Simulation summary

We ran r2SCAN on La2GeTiO6 in R-3 and found that its energy of formation is -3.06 eV/atom.
We ran PET-MAD-S 1.6 (machine-learned potential) on ordered Hf0.5Zr0.5B2 in Pmma (superlattice with a 2 + 2 repeat) and found that its energy of formation is -1.08 eV/atom.
We ran r2SCAN+D3(BJ)-ATM+SOC on ordered Pd5Zn0.5Hg0.5 in C2/m and found that its volume is 15.0 Å³/atom.
When Sc2Ru3Ir in R-3m is calculated with HSE06, the volume is 16.1 Å³/atom.
When Fe6SiGe2 in P-62m is calculated with PBEsol (remark: without LO-TO splitting), the top optical phonon is 424 cm-1.
When Zr2TeSe6 in C2/m is calculated with rVV10, the lowest optical phonon at the zone centre (negative if imaginary) is 41.59 cm⁻¹.
We ran rev-vdW-DF2 on MgGa2Te4 in I-4 and found that its hole mass (harmonic mean over directions) is 0.278 m_e.
We ran PBEsol+SOC on BiTiO3 in R-3c and found that its density of states within about 0.2 eV of the Fermi level is 0.481 states/eV per atom.
We ran N12-SX on YTlSTe in R3m and found that its calculated band gap is 1.96 eV.
When MnGaSn in I4mm (+1.5% biaxial strain in the (001) plane, other dimensions held) is calculated with PBEsol, the density of states within about 0.4 eV of the Fermi level is 0.654 states/eV per atom, the highest zone-centre vibration of the computed cell is 201.6 cm⁻¹, the largest spin moment on one atom is 2.749 μB, the energy relative to the unstrained cell is 3.869 meV/atom and the mean in-plane stress, positive in tension is 2.399 GPa.
When Au2In in Fd-3m is calculated with WC, the bulk modulus is 118 GPa.
When ordered GaP0.25As0.5Sb0.25 in P-4m2 is calculated with GFN1-xTB (tight binding), the elastic constant C44 is 33.88 GPa, the Poisson's ratio (Hill average) is 0.304, the Vickers hardness (empirical estimate) is 4.072 GPa, the longitudinal speed of sound in a polycrystal is 4.439 km/s, the transverse speed of sound in a polycrystal is 2.355 km/s and the elastic Debye temperature is 268.6 K.
We ran HSEsol+SOC on Ge5SSe3Te in R3m (at 3 GPa) and found that its calculated band gap is 0.39 eV.
When Ti2MoAl in Fm-3m is calculated with PET-OMAD-S (machine-learned potential), the longitudinal speed of sound in a polycrystal is 5.986 km/s, the transverse speed of sound in a polycrystal is 2.821 km/s and the elastic Debye temperature is 379.8 K.
We ran HSE06 on BeCdGe2P4 in I-4 (with the lattice vectors of BeCdSi2P4) and found that its calculated band gap is 1.71 eV.
We ran rVV10 on LaF2I in R-3m (remark: without LO-TO splitting) and found that its top optical phonon is 339 cm-1.
When NbP4 in C2/c is calculated with PET-MAD-S 1.6 (machine-learned potential) (remark: without LO-TO splitting), the top optical phonon is 482 cm-1.
We ran HSE06 on RbK2ScBr6 in R3 and found that its volume is 38.8 Å³/atom.
In the lab, CsI (Pm-3m) at ambient pressure shows a bulk modulus of 12.2 GPa. When B2 caesium iodide (external pressure of 1 GPa) is calculated with r2SCAN, the bulk modulus is 17 GPa.
We ran PET-MAD-S 1.6 (machine-learned potential) on Sc3YAlN5 in I4mm and found that its energy of formation is -1.90 eV/atom.
When AlGe3C3N in Pm is calculated with AK13, the mean electron mass is 0.45 m_e.
When Cd2Zn4S5Se in R3m is calculated with HSE06, the calculated band gap is 2.34 eV.
When CoPdNi4 in P2/m is calculated with r2SCAN, the density of states within about 0.4 eV of the Fermi level is 1.075 states/eV per atom, the spin polarisation near the Fermi level is -74.78 %, the highest zone-centre vibration of the computed cell is 286.8 cm⁻¹, the largest spin moment on one atom is 2.114 μB and the energy of mixing from CoNi2 and PdNi2 in the I4/mmm structure is 30.70 meV/atom.
We ran PBEsol+SOC on V6Mn4CoPd in I4/mmm and found that its net moment is 0.09 μB/atom.